Calculated properties

DFT (r2SCAN) run on cation-ordered rock salt lithium orthoniobate finished: formation energy = -2.6 eV atom⁻¹
DFT (r2SCAN) run on Zr2CN [R-3m] finished: CIELAB a* − b* = 27
r²SCAN, with independent particles run on tetragonal Ge1 Sn2 Ta5 [I4/mcm], gap: HSE06, wavelength: 193, period: 100, width: 30, height: 150 finished: real part of the film's complex refractive index at 193 nm = 2.29, film k at 193 nm = 2.15
perturbation theory (r²SCAN) run on half-Heusler ZrIrAs, temperature: 300, bands: hse06, carriers: holes, doping: 19 finished: ε_∞ used in AMSET = 16.7
DFT (r2SCAN) run on orthorhombic Ge2 Pb2 Tm5 [Cmce], (311) face finished: surface energy γ = 1.2 J/m²
DFT (r2SCAN) run on hexagonal Hf2 Li1 P6 Ta3 [P63/mcm], (11-24) face finished: E_vac − E_F = 4.2 eV
r²SCAN, for the best-conducting or the mean polarisation run on cubic B48 K6 Th1 [Pm-3m] finished: lowest plasmon resonance energy (max-conductivity or avg. polarization) = 1.80 eV
r²SCAN+rVV10 run on KNaSn2Cl6 [R3] finished: formation energy = -1.6 eV atom⁻¹
r²SCAN+rVV10 run on trigonal Ge1 Sb1 Te1 [P3m1] finished: ρ = 6.22 g/cm³, energy above the convex hull of competing phases = 46 meV per atom, cohesive energy E_c = 3.15 eV atom⁻¹
a fit to the RPA's screening (on r²SCAN's bands) run on SbBO4 [I41/amd] finished: range-separation parameter μ = 1.52 Å⁻¹
DFT (r2SCAN) run on hexagonal Nd1 Os2 [P63/mmc] finished: shear modulus = 39 GPa, Young's modulus E = 111 GPa
DFT (r2SCAN) run on tetragonal O1 S1 Si1 [I41/a] finished: formation energy = -1.8 eV atom⁻¹
DFT (r2SCAN) run on tetragonal Al3 Co2 Mn5 V2 [I-4m2], (110) face finished: surface energy γ = 2.1 J/m²
DFT (r2SCAN) run on tetragonal Mn2 Si3 [P-4c2], (113) face finished: surface energy γ = 1.5 J/m²
DFT (r2SCAN) run on trigonal As1 Bi1 Ge1 O6 [P312] finished: bulk modulus = 172 GPa
DFT (r2SCAN) run on tetragonal Pt2 Se4 Th1 [I41/a] finished: bulk modulus = 92 GPa